| compound | symmetry | system | theory | remark | result |
|---|---|---|---|---|---|
| diamond (C) | - | substitutional Y dopant, total magnetization (μB): 0 for q = +1, 1 for q = 0 | r2SCAN | the spin is unsure; may be a broken-symmetry spin state; such energies were too low in their lab check | vertical photoluminescence energy for electron capture at charge +1 3.56 eV; E_abs for electron photoemission to the conduction band from q = 0 (vertical) 3.72 eV; E_em^vert (h⁺ capture, initial q = 0) 0.64 eV; vertical optical ionization energy, hole to the valence band, initial charge state +1 0.80 eV |
| H interstitial in amorphous Sn-Zn-O (Sn:Zn = 1:1) | - | mean value over the sites | HISS + transition-state theory with r²SCAN prefactors | a learned potential made the glass; not checked against measurements | log10(rate/s⁻¹) at T = 100 °C, Grotthuss-type proton hop from O to O with the lowest barrier, charge +1 3.6; log10(rate/s⁻¹) at T = 250 °C, Grotthuss-type proton hop from O to O with the lowest barrier, charge +1 6.3; log10(rate/s⁻¹) at T = 400 °C, Grotthuss-type proton hop from O to O with the lowest barrier, charge +1 7.8 |
| the gas-phase ligand exchange Co(tmeda)Cl2 + SiH2I2 → Co(tmeda)ClI + SiH2ClI | - | tmeda: tetramethylethylenediamine | transition-state theory with Eckart tunneling on PBE0-D3(BJ)//ωB97X-D3(BJ) | not checked against measurements | log₁₀[k_∞(100 °C)/(cm³ molec⁻¹ s⁻¹)] -22.1; log₁₀[k_∞(200 °C)/(cm³ molec⁻¹ s⁻¹)] -20.9; log₁₀[k_∞(300 °C)/(cm³ molec⁻¹ s⁻¹)] -20.1; log₁₀[k_∞(400 °C)/(cm³ molec⁻¹ s⁻¹)] -19.5 |
| non-crystalline Ga-Zn oxide of metal composition Ga:Zn = 5:1 | - | O atom (neighbours Ga at 1.87 Å (which has 5 O), Ga at 1.90 Å (3 O), Ga at 1.91 Å (3 O); 2.25 Å from the defect) at an O vacancy with one H 2.8 Å away (charge -1; as H on metal; the missing O was bonded to 3 Ga; the metals nearest to the vacant site are Ga at 1.5 Å, Ga at 1.6 Å, Ga at 2.3 Å, Ga at 2.9 Å and Ga at 3.1 Å) | r2SCAN | such values missed their lab check; a learned potential made the glass; metals trap two of the electrons | ¹⁷O C_Q 3.94 MHz; asymmetry parameter η of the electric field gradient tensor 0.11 |
| amorphous In-Ga-Zn oxide (In:Ga:Zn = 2:3:1) | - | 11 non-hydroxyl O atoms (those within 4 Å of the defect) at interstitial H (charge -1; as a hydroxyl; nearest metals Zn at 2.4 Å, In at 2.5 Å, In at 2.5 Å, Ga at 2.7 Å and Ga at 2.7 Å) | r2SCAN | not checked against measurements; a learned potential made the glass; metals trap two of the electrons, and in HSE06 such forms are almost never as stable as charge +1; without the cell's charged background, about 0.2 eV higher per unit of positive charge | mean O 1s ΔBE (initial state, same atoms, defective minus defect-free) -0.07 eV |
| ZrO2(-111) (monoclinic, hydroxylated, bridging OH at 4.5 nm⁻²) | - | surface Zr atom (bonded to 6 O, and to O and C of the adsorbate; 1.3 Å below the adsorbate-free surface's top heavy atom) beside intact adsorbed CO2, 0.75 nm⁻² coverage | PBEsol ΔSCF on r²SCAN+rVV10 geometries | its lab check passed, but had no case like this; its calibration, in a metal, may not carry over; a bond of the surface opens; less sure for a transition metal in a compound | Zr 3d5/2 core ionization energy (relative to the vacuum level of the surface with no adsorbate, calibrated using one experimental peak) 186.16 eV |
| Si(100)-(2×1):H with one H bonded to each Si of every dimer | - | band of the Si-H stretch of SiH bonded to three Si (5 modes per cell) at the reacting site before the step Si-H* + MoOCl4 → Si-MoOCl3* + HCl, 1.2 nm² supercell | PBEsol | - | average length of the bonds undergoing the stretching vibration 1.506 Å |
| hexagonal La2O3 | - | defect pair of La-site Sr and La-site Si, charge +1, spin 1/2, about C1 symmetry, nucleus: La with 7 O at 2.35 to 2.70 Å, 2.7 Å from the atom with the most spin | HSE06 | a lower, rearranged state exists; the isotropic part lacks core polarization | ¹³⁹La isotropic hyperfine coupling constant -13.5 MHz; ¹³⁹La dipolar hyperfine term A_dip (A∥ = A_iso + 2A_dip) -1.68 MHz |
| oxygen interstitial close to the amorphous Al2O3/amorphous InGaZn4O7 interface | - | 0.1 Å from interface 1 in a-Al2O3, bonded to 2 O for q = +2 and to 2 Al + 3 Zn for q = -2 | HSE06 | one site in one model; not converged with the cell's size; its depth differs with its charge; this method missed its lab check | Fermi level above the amorphous InGaZn4O7 VBM at which charge states +2 and 0 have equal formation energy 1.08 eV; E_c − E(+2/0), amorphous InGaZn4O7 1.39 eV; Fermi level above the amorphous Al2O3 VBM at which charge states +2 and 0 have equal formation energy 0.94 eV; E_c − E(+2/0), amorphous Al2O3 4.49 eV |
| acac* + H2O* → Hacac* + OH* on Rh(100) | - | Hacac: acetylacetone (enol), acac: acetylacetonate | rev-vdW-DF2 | this method missed its lab check | activation energy E_a (reference: reactants adsorbed separately) 0.13 eV |
| 2H-MoS2 | P63/mmc | C on S's site next to Ti on Mo's site, 2H polytype, at the measured lattice, charge 0, Cs symmetry, local vibrational mode: the highest of 3 | HSE06 | - | mode frequency (harmonic) 675 cm⁻¹ |
| reaction NiCp(NO)(g) + 12/5 SiH2Cl2(g) → NiSi(s) + 4/5 CpH(g) + 7/5 SiCl2(g) + CO(g) + 2 HCl(g) + NH3(g) | - | - | RPBE//rev-vdW-DF2 | this method missed its lab check, putting depositions too far uphill | ΔE_rxn (electronic) 0.69 eV; free energy change of the reaction at 200 °C, 1 bar of each gas -1.24 eV; free energy change of the reaction at 300 °C, 1 bar of each gas -1.65 eV; free energy change of the reaction at 400 °C, 1 bar of each gas -2.05 eV |
| Bi | R-3m, no. 166 | cleavage along the (10-11) plane, A7 lattice, split between adjacent planes of atoms spaced 2.01 Å apart | r²SCAN+rVV10 on r²SCAN geometries | not checked against measurements; may depend on the slab's thickness | relaxed cleavage energy (sum over both faces, 1×1 cell) 1.23 J m⁻² |
| H/Ge(111) at a coverage of one H on every top-layer Ge atom | - | etch step (*Ge)SiH2(OH) + HCl(g) → *GeH + SiH2Cl(OH)(g) (HCl breaking the last Si-Ge back bond), 1.25 nm² supercell | rev-vdW-DF2//r²SCAN+rVV10 | r2SCAN+rVV10 missed its lab check on barriers | activation energy from the adsorbed state 1.22 eV; barrier height relative to the separated reactants 0.91 eV; backward barrier from the surface-bound products 1.69 eV |
| Al(CH3CH(CH2)CH3)2 adsorbed on Al-terminated D023-ZrAl3(110) | - | - | rev-vdW-DF2 | some starts fell apart, so it may be short-lived | Bader charge on the adsorbate (net) -0.49 e; change in work function due to adsorption of one adsorbate per 1.47 nm² -0.24 eV; top harmonic vibrational frequency of the adsorbed species 3000 cm⁻¹ |
| interstitial H close to the interface of Al2O3 on the As-terminated (001) surface of GaAs | - | 7.3 Å into the GaAs from interface 2, the lower As-terminated (001) face of GaAs against Al2O3, bonded to 1 As + 1 Ga at charge +1, bonded to 1 Ga at charge -1, Fermi level at the VBM of GaAs, against H2 molecules | HISS | one site in one model; not checked against measurements | defect formation energy E_f for q = +1 0.58 eV; defect formation energy E_f for q = 0 1.91 eV |
| amorphous In-Ga-Zn oxide (In:Ga:Zn = 3:2:1) | - | In atom (bonded to 6 O; 3.61 Å from the defect) at an O vacancy (charge +2; the missing O was bonded to 2 In, 1 Ga and 1 Zn; nearest metals In at 2.3 Å, In at 2.3 Å, Ga at 2.3 Å, Zn at 2.4 Å and Ga at 3.6 Å) | LAK on r²SCAN geometries | such values missed their lab check, which had only other elements; a learned potential made the glass; includes a lasting rearrangement of the glass | nuclear quadrupole interaction constant C_Q(¹¹⁵In) 216 MHz |
| clean TiN(100) surface after addition of 8.4 O/nm² | - | recoil ejection of TiO from the surface, outward normal kick, whole TiO moiety with shared ligands, anchored by 1 Ti-N, 3 Ti-O and 1 O-Ti bonds, Ti 0.25 Å below the highest atom, 0.71 nm² cell, 0 K | r²SCAN molecular dynamics | not checked against measurements; the threshold for a recoil of one of its atoms alone could be quite different | recoil ejection threshold 15.9 eV; recoil-threshold to frozen-atom-removal energy ratio 1.01 |
| AlN(0001) with three F for every four top Al atoms and adsorbed HBr | - | coverage 1.00 per nm², reacted: split into Br (on Al) and H (on F), 1 Br-H bond opened | RPBE-D3//r²SCAN+rVV10 | not checked against measurements; the slab has an unscreened polarization field; other products may be lower | ΔE_ads, reactive, from the gas phase (exothermic < 0) -1.20 eV |
| Cu | Fm-3m, no. 225 | atomic I adsorbate on the (111)-oriented surface, hcp-bound I at the A step (2 Cu_edge, 1 Cu_terrace), unreconstructed (557) vicinal with 12.4 Å wide terraces, step coverage 1 I per 7.6 Å | PBEsol | converged only to about 0.04 eV | work function change relative to the clean surface -0.03 eV |
| reaction Cu(hfac)(vtms)* → Cu(vtms)* + hfac* on Al-terminated θ-CuAl2(001) precovered with 1.6 CH3CH(CH2)CH3 per nm² | - | 1.83 nm² cell, hfac: hexafluoroacetylacetonate, vtms: vinyltrimethylsilane, SiC5H12 | r²SCAN+rVV10//rev-vdW-DF2 | the same calculation in rev-vdW-DF2 missed its lab check on clean surfaces' barriers; the layer has a lower arrangement that the search missed; the clean surface's value is doubtful | ΔE_a,app (covered − clean), with gas-phase reference states -0.09 eV |
| vitreous GeS2 | - | one HCl molecule, single-cell bottleneck, center-to-nearest-atom distance 2.56 Å in the pristine glass, closest approach 1.97 Å between H and S | PBE0-D3(BJ) on r²SCAN+rVV10 geometries | not checked against measurements; a learned potential made the glass; for the intact gas, which may also react with the glass | gas permeation barrier, taken as the maximum insertion energy along the easiest path through the glass with respect to the free gas 0.51 eV; diffusion barrier (highest point on the lowest-barrier path through the glass, relative to the lowest-energy site) 0.96 eV |
| intermediate of the gas-phase ligand exchange Al(C2H5)2(CH3) + Al(CH3)3 → Al(C2H5)(CH3)2 + Al(C2H5)(CH3)2 | - | S = 0, new bonds formed and old bonds not yet broken | ωB97X-D3(BJ) | - | ΔS with respect to the free reactants at 298 K and 1 bar -213.1 J/(mol K); r(Al–Al) for the extra bond between the two reactant fragments 2.54 Å; Mayer bond order (MBO) of the additional Al···Al interaction between the reactants 0.22; total Hirshfeld charge of the reactant 1 fragment 0.01 e |
| atomic Cl adsorbed on Si-terminated Mo3Si(110) precovered with 8.9 Si per nm² | - | 1.35 nm² cell | optB88-vdW//rev-vdW-DF2 | the same calculation in rev-vdW-DF2 missed its lab check on clean surfaces | E_ad (negative = bound) -3.51 eV; adsorption energy relative to that on the clean surface (positive = destabilized) -0.19 eV |